{"compound": "lanthanum zirconium oxide (La4Zr3O12)", "space_group": "P-1, triclinic", "method": "DFT-r2SCAN", "elastic constant (C11) [GPa]": 252, "elastic constant (C12) [GPa]": 120, "elastic constant (C13) [GPa]": 111, "elastic constant (C22) [GPa]": 215, "elastic constant (C23) [GPa]": 108, "elastic constant (C33) [GPa]": 220}
{"compound": "YRhPtIn", "space_group": "F-43m", "method": "DFT-r2SCAN", "plasma frequency [eV]": 5.79, "rms Fermi velocity [×10⁵ m/s]": 6.04, "resistivity times mean free path [×10⁻¹⁶ Ω m²]": 9.38}
{"compound": "potassium copper manganese sulfide (KCuMnS2)", "space_group": "Cmme, orthorhombic", "method": "DFT-r2SCAN", "hole mass (along c) [m_e]": 1.3, "hole mass (along a) [m_e]": 1.5, "hole mass (along b) [m_e]": 2.9}
{"compound": "copper nickel titanium sulfide (Cu3NiTi8S16)", "space_group": "R3m, rhombohedral", "method": "DFT-r2SCAN", "magnetisation [T]": 0.051, "spin polarisation at Fermi level [%]": 57}